Computed values

A 2D form of Sb4Se3Te3 (C2/m) (1L) was studied in PET-OMat-S+D3(BJ) (machine-learned potential), where its enthalpy of formation equals -0.13 eV/atom.
A neutral Mo-site vacancy (site 2 of 2) in molybdenum mononitride (P63/mmc) (32-atom simulation cell, Mo-rich chemical potentials) was studied in PET-OMAD-S (machine-learned potential), where its ΔEf equals 0.26 eV.
Sb substituting for Bi (site 3 of 3) in BiTe (P-3m1) (1 in 18) was studied in PBE+D3(BJ), where its unit-cell edge length a equals 4.410 Å, its lattice parameter c equals 23.81 Å, its ⟨dNN⟩ (dopant site, 3-fold coordination) equals 2.987 Å and its relative variation of the volume per atom equals -0.308 %.
Zr2HfPbSi2O12 (C2) was studied in r2SCAN+rVV10 (remark: doubtful: it includes the strain energy of another functional's geometry), where its ZrHfSiO6–ZrPbSiO6 mixing energy (P2 endmembers as reference) equals -1.048 meV per atom.